SrSnS3 (Pnma)
functional: r²SCAN
square root of the a-axis mean-square displacement of S at 298 K: 0.097 Å
root mean square displacement (RMSD) of S along the crystallographic b axis at 298 K: 0.091 Å
u_rms,∥c(S, 298 K): 0.093 Å

rhombohedral CrWF₆ (R-3)
functional: r²SCAN+U
enthalpy of formation: -2.78 eV/atom

cubic Mn₄P₆N₁₂S (I-43m)
functional: r²SCAN
enthalpy of formation: -0.74 eV/atom

YSc(AsO4)2 (I-4m2)
functional: r²SCAN
u_rms,∥c(O, 298 K): 0.077 Å
rms displacement of O perpendicular to c at 298 K: 0.097 Å